First-principles data

crystal; space group; system; functional; remark; result
eta-AuSn4 (100) surface; Ccce, #68; t_film = 6.6 Å; r²SCAN; -; surface energy per unit area 0.4 J m-2
scandium zirconium sulfide (Sc2ZrS3); P6_3/mmc, #194; Hf-for-Zr substitution, substitution level 1/6; N12; doubtful: it includes the strain energy of another functional's geometry; substitutional energy 0.4 eV
perovskite Ti3AlC; -; -; HSE03; -; DOS near EF (about ±0.4 eV) 0.505 states/eV per atom
TaMn intermetallic; Pm-3m, #221; (110)-oriented surface, t_film = 8.6 Å; r²SCAN+rVV10; -; E_vac − EF 4.9 eV